DFT results

Compound, Symmetry, Case, Theory, Result
orthorhombic BaMg2O3, Immm, +0.8% biaxial strain in the (100) plane, DFT (r2SCAN), lattice constant a 3.567 Å; lattice constant b 4.197 Å; lattice constant c 10.64 Å; density 4.876 g/cm³; mean distance to the nearest neighbour 2.157 Å; shortest distance from Ba to its first shell of neighbours 2.754 Å
orthorhombic ordered Ga0.75Al0.25Sb, Amm2, +2.4% uniaxial strain along [001], hybrid DFT (HSE06), lattice constant a 4.321 Å; lattice constant b 8.635 Å; lattice constant c 12.58 Å; density 5.119 g/cm³; mean distance to the nearest neighbour 2.669 Å; shortest distance from Ga to its first shell of neighbours 2.666 Å
orthorhombic ordered Cd0.6Hg0.4S0.8Te0.2, Imm2, +1.5% biaxial strain in the (100) plane, DFT (r2SCAN), lattice constant a 4.353 Å; lattice constant b 4.230 Å; lattice constant c 30.21 Å; density 5.935 g/cm³; mean distance to the nearest neighbour 2.598 Å; shortest distance from Hg to its first shell of neighbours 2.585 Å
PbRu2O6, P-31m, -, DFT (r2SCAN), lattice constant a 5.267 Å; lattice constant c 4.988 Å; density 7.003 g/cm³; mean distance to the nearest neighbour 1.995 Å